With MACE-MPA-0 (machine-learned potential), we obtain for a tin-for-gallium substitution (site 1 of 3) in Ga<sub>3</sub>Al<sub>3</sub>AsSb<sub>5</sub> [Pm, #6] (1 in 6) a ΔE<sub>sub</sub> of 0.53 eV.

With LDA+U, we obtain for Cu<sub>2</sub>As<sub>2</sub>ClF<sub>9</sub> [P1, #1] (far pair) (remark: not the ground state; doubtful: it includes the strain energy of another functional's geometry) a pair interaction energy E<sub>int</sub> (negative values indicate attraction) of -0.113 eV.